Computed values

Formula & Case & Method & Remark & Result \\
\hline
glassy InGaZnO$_{4}$ & Na on the Zn site & HSE06 & this method failed its lab check; a learned potential made the glass & standard deviation over sites of the transition level above valence band (0/-1) 0.17 eV \\
glassy Al$_{2}$SiO$_{5}$ & H interstitial defect & HSE06 & this method failed its lab check; a learned potential made the glass; HSE06 spreads holes too much in silica & standard deviation over sites of the transition level above valence band (+1/0) 0.54 eV; standard deviation over sites of the transition level above valence band (0/-1) 0.43 eV; standard deviation over sites of the transition level above valence band (+1/-1) 0.30 eV \\
amorphous In2O3 & Se on O's site & HSE06 & this method failed its lab check; a learned potential made the glass; often metastable & standard deviation over sites of the transition level above valence band (+2/+1) 0.23 eV \\
glassy ZrO$_{2}$ & Al interstitial defect & HSE06 & this method failed its lab check; a learned potential made the glass; the carrier often lies away from the defect & standard deviation over sites of the transition level above valence band (+3/+2) 0.20 eV \\